Calculated properties

Within rev-vdW-DF2, the reaction Ir(C2H4)2(acac)* + H* → Ir(C2H4)2* + Hacac* on Ir(211) (Hacac: acetylacetone (enol), acac: acetylacetonate) (remark: this method puts whole depositions too far uphill) is found to have a reaction energy for separately adsorbed reactants and products of -1.63 eV.

a 4-atom Pd cluster on bare RuO2(110) (lowest form found, unreacted with the surface) was studied in r²SCAN+rVV10 (remark: this method missed its lab check; the slab's magnetism may be an artefact), where its binding energy per atom relative to isolated adatoms (positive = bound) equals 0.70 eV, its E$_{detach}$ (one atom to an isolated adatom) equals 1.16 eV, its E$_{bind}$ per atom, free-atom reference (positive = stable) equals 3.31 eV and its fragmentation energy into adsorbed clusters of 2 and 2 atoms equals 1.60 eV.

Within RPBE//rev-vdW-DF2, the reaction MoCp2Cl2* → MoCp2Cl* + Cl* on Mo(110) precovered with 9.1 NH per nm² (1.75 nm² of surface per periodic cell) (remark: the layer has a lower arrangement that the search missed; the layer rearranges into a higher form than its reference, and a lower one may exist; any barrier to entering the layer is left out) is found to have a transition-state energy relative to the gas-phase reactant of 0.43 eV.

An In atom (neighbours O at 2.08, 2.08, 2.09, 2.21 and 2.25 Å; nearest metal In at 3.18 Å; 4.88 Å from the defect) at an O vacancy with one H 2.2 Å away (charge 0; as H on metal; the missing O was bonded to 2 In and 1 Ga; the metals nearest to the vacant site are Ga at 1.7 Å, In at 2.0 Å, In at 2.4 Å, Ga at 3.4 Å and Zn at 3.5 Å) in amorphous InGaZnO_x (In/Ga/Zn molar ratio 3/1/2) was studied in r2SCAN (remark: a learned potential made the glass; this form is never the stable one in HSE06), where its site-projected s spin magnetisation (PAW sphere) equals 0.005 electrons, its p-orbital spin population in the atom's PAW sphere equals 0.004 electrons and its spin-up minus spin-down d occupation in the atom's PAW sphere equals 0.001 electrons.

the aqueous cleavage of the Si-O bond of Si(OH)3-OSn(OH)3 (a cluster model of a silicate of Sn) by H3PO4 (3 further explicit waters, etchant at 1 mol/L, an alternative to the lowest path found, associative path) was studied in ωB97M-V/C-PCM//B3LYP-D4 (remark: this method missed its lab check; the metal has fewer neighbors than in many solids, so may react far more easily than its film; the metal may hold too few waters; forms with a further bridge, which can be much lower, were left out), where its Gibbs free energy of activation ΔG‡ at 25 °C for the greatest climb from the reactants or any previously reached minimum equals 75.1 kJ/mol.

zinc(II) oxide [No. 186] (wurtzite, [0001] tension at a fixed hydrostatic pressure of 8 GPa, other stress components relaxed, stress and strain relative to the hydrostatic state) was studied in r2SCAN, where its σ$_{true}$ at 15% tensile strain equals 30.0 GPa, its σ$_{true}$ at 17.5% tensile strain equals 35.6 GPa, its σ$_{true}$ at 20% tensile strain equals 40.1 GPa, its σ$_{true}$ at 22.5% tensile strain equals 42.1 GPa, its σ$_{true}$ at 23.8% tensile strain equals 41.0 GPa and its σ$_{true}$ at 25% tensile strain equals 32.9 GPa.

Within PBEsol, O on Se's site next to interstitial H in 2H-WSe2 [P63/mmc] (2H polytype, at the measured lattice, charge +1, C3v symmetry, local vibrational mode: the 3rd highest of 4) is found to have a mode frequency (harmonic) of 472 cm⁻¹.

a single nitrogen atom on the (10$\bar{1}$0) face of ruthenium was studied in PBEsol (remark: the same calculation in r2SCAN+rVV10 missed its lab check on barriers), where its E$_a$ for hopping along the fast-diffusion direction equals 0.682 eV.

Zr substituting for Al adjacent to Mg substituting for Al in wurtzite aluminum nitride [No. 186] (charge +1, spin 1/2, about Cs symmetry, nucleus: Zr with 5 N at 2.03 to 2.91 Å, part of the defect, 5.03 Å from the atom with the most spin) was studied in PBEsol on HSE06 geometries (remark: the isotropic part is numerically unsure by about 3 MHz; rough, as it's sensitive to the k-mesh; the isotropic part lacks core polarization), where its ⁹¹Zr isotropic hyperfine coupling constant equals -4.32 MHz.

Within PBEsol on HSE06 geometries, Sc on Hf's site next to interstitial H in HfZrO4 [Pc] (polar orthorhombic phase, Hf and Zr in alternate (001) planes, charge -1, spin 1/2, about C1 symmetry, nucleus: Zr with 7 O at 2.06 to 2.30 Å, with the most spin) (remark: hardly checked against measurements for such a metal; this charge is never the stable one; the orbital term is left out, and may be large; the isotropic part lacks core polarization) is found to have a ⁹¹Zr dipolar hyperfine term T (A∥ = a$_{iso}$ + 2T) of -14.3 MHz.

The etch step (*Si)(*SiH)SiI2 + I(g) → (*SiH)SiI3 + *Si• (I• breaking the Si-Si back bond; once the site has reacted with 1 HI) on Si(110) with one H on each top Si atom (simulation cell with a 1.25 nm² cross-section parallel to the surface) was studied in r²SCAN+rVV10 (remark: not checked against measurements; without the halogen atom's spin-orbit coupling), where its adsorption energy before reaction (negative if bound) equals -0.58 eV and its reaction energy with the separated reactants as the zero of energy equals -2.36 eV.

An In atom (bonded to 5 O; to 6 O without the defect; 2.27 Å from the defect) at an O vacancy (charge 0; the missing O was bonded to 2 In and 2 Zn; nearest metals Zn at 1.5 Å, Zn at 1.6 Å, In at 2.3 Å, In at 2.6 Å and Zn at 2.9 Å) in amorphous InZnO_x (In/Zn = 1/2) was studied in r2SCAN (remark: such values missed their lab check, which had only other elements; a learned potential made the glass), where its C_Q(¹¹⁵In) equals -140 MHz and its asymmetry parameter η of the electric field gradient tensor equals 0.36.

barium-doped Hf$_{0.5}$Zr$_{0.5}$O$_2$, antipolar orthorhombic phase (Pbca), 3.12% of cation sites doped, 1.56% of oxygen sites vacant as compensation (on a (001) polar-phase template at -3% epitaxial strain, in its own energetically favored orientation, one Zr$_{16}$Hf$_{15}$BaO$_{63}$ quasirandom configuration) was studied in PBEsol (remark: not checked against measurements), where its ΔE relative to the polar Pca2_1 film equals -82.5 meV per formula unit.

Zn substituting for C in dimolybdenum carbide [No. 60] was studied in optB86b-vdW on r²SCAN geometries (remark: not checked against measurements), where its Zn impurity formation energy, referenced to bulk Zn and diamond equals 4.84 eV.

An In atom (bonded to 6 O at 2.07 to 2.35 Å) (the lower in coupling of 2 such) in amorphous InGaZnO_x (In/Ga/Zn molar ratio 3/1/1) (quenched structure 7, no defects) was studied in LAK on r²SCAN geometries (remark: such values missed their lab check, which had only other elements; a learned potential made the glass), where its C_Q(¹¹⁵In) equals -150 MHz.

Within PBEsol on r²SCAN geometries, a Ti interstitial in tantalum mononitride [No. 189] (remark: not checked against measurements; may not be converged with the cell's size) is found to have a solution energy of Ti relative to bulk Ti of 8.01 eV.

A N interstitial adjacent to Sn substituting for Hf in monoclinic hafnia (charge +1, atom: Sn with 7 O at 2.02 to 2.38 Å, part of the defect) was studied in r²SCAN ΔSCF (remark: such values missed their lab check, which had only other elements), where its Sn 3d BE shift referenced to the tin-on-hafnium defect with charge 0 equals 0.44 eV, its initial-state Sn 3d binding-energy shift with respect to the Sn_Hf defect with charge 0 equals 0.46 eV and its final-state component of the Sn 3d CLS (vs. Sn_Hf with q = 0) equals -0.02 eV.

Be on Ga's site in beta-Ga2O3 [C2/m] (charge +1, spin 1, on the Ga site with 4 O at a mean 1.84 Å, about C1 symmetry, nucleus: O with 1 Be at 1.73 Å and 2 Ga at 1.93 to 2.13 Å, 2.67 Å from the atom with the most spin) was studied in HSE06 (remark: a lower, rearranged state exists), where its ¹⁷O hyperfine coupling (A$_{xx}$ + A$_{yy}$ + A$_{zz}$)/3 equals -33.0 MHz, its anisotropic ¹⁷O hyperfine coupling constant b (A∥ = a + 2b) equals -57.7 MHz, its quadrupolar coupling constant χ of oxygen-17 equals -10.1 MHz, its η$_Q$ equals 0.21, its ∫(ρ↑ − ρ↓) dV over the atom's Voronoi cell equals 0.744 electrons and its l = 0 projected spin population in the atom's PAW sphere equals 0.014 electrons.

Within binary-encounter-Bethe (BEB) theory on Hartree-Fock orbitals with an ωB97M-V threshold, gaseous SeHEt (name: ethylhydridoselenium) (remark: this method missed its lab check) is found to have a peak electron-impact TICS of 10.2 Å².

Within HSE06-D3(BJ)//r²SCAN+rVV10, the ligand transfer O* + CCl4 → O-CCl3* + Cl*, which hands Cl to a top Y atom (originally bonded to 5 O) on bare (111) facet of bixbyite-structured Y$_2$O$_3$ (simulation cell with a 1.94 nm² cross-section parallel to the surface) (remark: not checked against measurements; the ligand ends on another atom) is found to have a reaction energy with the separated reactants as the zero of energy of -4.39 eV.

Cr substituting for Si in disilicon dinitride oxide [No. 36] (charge -2, spin 2, about C1 symmetry, nucleus: O with 1 Si at 1.58 Å and 1 Cr at 1.90 Å, 1.9 Å from the atom with the most spin) was studied in PBEsol on HSE06 geometries, where its ¹⁷O hyperfine coupling (A$_{xx}$ + A$_{yy}$ + A$_{zz}$)/3 equals 2.10 MHz, its anisotropic ¹⁷O hyperfine coupling constant b (A∥ = a + 2b) equals 1.70 MHz, its quadrupolar coupling constant χ of oxygen-17 equals -2.10 MHz and its ∫(ρ↑ − ρ↓) dV over the atom's Voronoi cell equals 0.087 electrons.

Within PBEsol on HSE06 geometries, Sc substituting for Si adjacent to F substituting for C in 4H-silicon carbide (4H polytype, charge -1, spin 1/2, on the hexagonal site of Si and the quasi-cubic site of C, about Cs symmetry, nucleus: C with 4 Si at 1.88 to 1.94 Å, 3.46 Å from the atom with the most spin, mean of 2 alike) is found to have an A$_{iso}$(¹³C) of 35.5 MHz, an axial component b of the carbon-13 hyperfine tensor (A∥ = a + 2b) of 3.04 MHz and a ∫(ρ↑ − ρ↓) dV over the atom's Voronoi cell of 0.043 electrons.

The reaction O-Co(iPr-amd)* + H2O + H2O → O-Co(OH)* + HiPr-amd + H2O (co-reactant's ligand exchange; following O-H* + Co(iPr-amd)2 → O-Co(iPr-amd)* + HiPr-amd; the grafted Co is bonded to one O and one OH of the surface; iPr-amd = N,N'-diisopropylacetamidinato) on α-cristobalite SiO$_2$(101) with single silanols (one OH per surface Si) at 4.9 per nm² (cell cross-section 1.63 nm² parallel to the surface) was studied in r²SCAN+rVV10 (remark: the reference surface isn't in its lowest form; the reference surface relaxed to a lower form), where its d(H–O) at the TS (bond formed) equals 1.28 Å, its d(H–N) at the TS (bond formed) equals 1.25 Å, its d(Co–O) at the TS (bond formed) equals 1.96 Å, its transition-state interatomic distance of the O–H bond broken in the reaction, smaller of two values equals 1.14 Å, its transition-state interatomic distance of the O–H bond broken in the reaction, larger of two values equals 1.25 Å and its transition-state interatomic distance of the Co–N bond broken in the reaction, smaller of two values equals 1.97 Å.

Within HSE06 on r²SCAN geometries, zinc interstitial in amorphous Zn$_2$SiO$_4$ (q = +2, cell-to-cell mean) (remark: not checked against measurements; a learned potential made the glass) is found to have an effective migration barrier over 10 Å, measured from the lowest site of 1.96 eV.